HfCl4 adsorbed on a full inhibitor layer of butylphosphonic acid (bound by BuPO3H2 + OH* → PC4H10O3* + H2O; 3.4 per nm²) on OH-terminated amorphous SiO2 (4.1 OH nm⁻²) (1.45 nm² cell, gas at 10 Pa) was studied in transition-state theory on r²SCAN+rVV10 (remark: not checked against measurements; one patch of a glass that a learned potential made; the slab has a lower form; with estimated vibrations), where its log10(equilibrium coverage) of the molecularly adsorbed species at 250 °C, as a fraction of sites and with reactions neglected equals 0.0.